LaZr8 [I4/mmm], (001) surface, 4.5 Å film by r²SCAN+SOC -> surface energy γ 1.20 J/m2